Within SevenNet-0 (machine-learned potential), La2NAs (P4/nmm) (remark: without LO-TO splitting) is found to have a maximum zone-center phonon frequency (no LO-TO splitting) of 472 cm⁻¹.
AlInAu2Y (P4/nmm) was studied in SevenNet-l3i5 (machine-learned potential), where its average volume per atom equals 22 Å³/atom.
Within PBEsol, LiIBr2 (P63/mmc) is found to have a volumetric mass density of 4.023 g/cc, a ⟨dNN⟩ of 2.716 Å, a cell parameter a of 4.168 Å, a c-axis lattice parameter of 16.11 Å and an average distance from the Li site to its 6 nearest neighbors of 2.745 Å.
Pt7V (Fm-3m) was studied in LAK, where its electronic DOS in a window of about ±0.2 eV centered on the Fermi energy equals 1.344 states/eV per atom, its spin polarization near the Fermi level equals -13.25 % and its highest spin moment of any atom equals 0.312 μ_B.
Within PBEsol, AlTaHf (P63/mmc) (on the lattice of HfZrAl) is found to have a bulk modulus B0 of 103 GPa.
Within r2SCAN+D3(BJ), C10H4Bi2S2 (P21/c) (+2% biaxial strain in the (001) plane, other dimensions held) is found to have a ⟨dNN⟩ of 1.385 Å, a distance from sulfur to the closest atom in its first coordination shell of 1.708 Å and a first-shell S bond distance (max.) of 1.744 Å.
Within PBEsol, AgCu3Se2 (C2/m) is found to have a ΔEf of 0.0 eV/atom.
CdLi4N2 (C2/m) was studied in r2SCAN, where its cell parameter a equals 6.226 Å, its cell parameter along the b axis equals 3.595 Å, its c-axis lattice parameter equals 7.158 Å, its volumetric mass density equals 3.642 g/cc, its ⟨dNN⟩ equals 2.047 Å and its conventional unit cell angle β equals 106.8 deg.
Within PET-OMat-S (machine-learned potential), ordered CdBe2Se1.5Te1.5 (P3m1) is found to have a lowest ω_opt(Γ) (< 0 if imaginary) of 25.93 cm⁻¹.
Within PET-MAD-S 1.6 (machine-learned potential), Sn4C2AsSe (P-6m2) is found to have an elastic stiffness constant C44 of 42.18 GPa, a polycrystalline Poisson's ratio ν (Hill average) of 0.293, a longitudinal sound speed in the polycrystalline material of 4.401 km/s, a transverse elastic wave velocity in the polycrystal of 2.383 km/s and a θD from elastic constants of 298.5 K.
InTi2ScN (P4/mmm) was studied in PET-OMat-S (machine-learned potential), where its lowest ω_opt(Γ) (< 0 if imaginary) equals 139.0 cm⁻¹.
Within rMGGAC, Mo2WSe6 (P-6m2) is found to have a calculated lowest direct band-gap energy E_dir of 1.425 eV.
ZnCoHfSc (P4mm) (spins alternating (110) planes) was studied in r2SCAN (remark: doubtful: it includes the strain energy of another functional's geometry), where its energy relative to the ferromagnetically initialized state equals 130.8 meV per Co atom.
Within r2SCAN, Pb2ZnHgTe4 (P2/m) (at 3 GPa) is found to have an electronic DOS in a window of about ±0.2 eV centered on the Fermi energy of 0.235 states/eV per atom.
Within HSE06, CrVHf4N4 (Cm) is found to have an average volume per atom of 12 Å³/atom.
GaHfB4 (Immm) was studied in v2-sregTM, where its R at 589 nm equals 55.24 %, its refractive index n (λ = 589 nm) equals 3.192, its imaginary part of the refractive index at 589 nm equals 3.309, its refractive index n (λ = 193 nm) equals 1.683 and its imaginary part of the refractive index at 193 nm equals 2.222.
Within HSE06, BiNbO4 (Cmc21) (-2% uniaxial strain along [100]) is found to have a cell parameter a of 3.814 Å, a cell parameter along the b axis of 15.29 Å, a c-axis lattice parameter of 5.728 Å, a volumetric mass density of 7.275 g/cc, a ⟨dNN⟩ of 1.997 Å and a distance from bismuth to the closest atom in its first coordination shell of 2.236 Å. Experiment gives unstrained BiNbO4 (phase not stated) a density of 7.297 g/cm³ (from XRD lattice parameters).
ordered Cs0.5Rb0.5MgSb0.75As0.25 (I4mm) was studied in HISS, where its calculated band-gap energy equals 1.9 eV.
Hf3Zr2CrN6 (P2/m) was studied in r2SCAN, where its magnetic moment equals 0.2 μB per atom.
Within HSE06, InIr7 (Fm-3m) (remark: doubtful: it includes the strain energy of another functional's geometry) is found to have a ΔEf of 0.0 eV/atom.
InLiC (P63/mmc) was studied in GW (G0W0 from PBE), where its calculated band-gap energy equals 0.6 eV.
Sc2CdO4 (P-42m) was studied in r2SCAN, where its reciprocal of the direction-averaged inverse hole effective mass equals 1.945 m_e, its G_VRH equals 22.73 GPa, its modulus of elasticity (Hill average) equals 62.25 GPa, its elastic stiffness constant C11 equals 101.3 GPa and its elastic stiffness constant C12 equals 84.91 GPa.
Within rev-vdW-DF2, ordered MoSSe0.5Te0.5 (P3m1) (-3% biaxial strain in the (0001) plane, other dimensions held) is found to have a reciprocal of the direction-averaged inverse hole effective mass of 1.476 m_e, an energy difference ΔE with respect to the unstrained lattice of 28.52 meV atom⁻¹ and a half-trace of the in-plane stress tensor (compression negative) of -7.872 GPa.
NiCo2Cu (I-4m2) was studied in PBEsol, where its electronic DOS in a window of about ±0.2 eV centered on the Fermi energy equals 1.132 states/eV per atom, its average Fermi velocity equals 2.494 10⁵ m/s, its spin polarization near the Fermi level equals -71.24 %, its highest spin moment of any atom equals 1.655 μ_B, its magnetocrystalline anisotropy energy (MAE, easy axis positive) equals -0.015 meV atom⁻¹ and its magneto-crystalline anisotropy energy (MAE) per volume (positive values favour an easy axis) equals -0.224 MJ/m³.